rev-vdW-DF2 predicts that Al(N(CH3)2)3 adsorbed on Al/Sc-terminated Al3Sc(111) precovered with 10.3 Sc per nm² (slab cell with a surface area of 2.03 nm²) (remark: the surface itself rearranges) has a shortest bond from adsorbate Al to surface Sc of 2.85 Å, a shortest bond from adsorbate C to surface Sc of 2.80 Å, a shortest bond from adsorbate N to surface Sc of 2.22 Å, a longest Al-N bond length within the adsorbate of 2.02 Å and a longest C-N bond length within the adsorbate of 1.48 Å.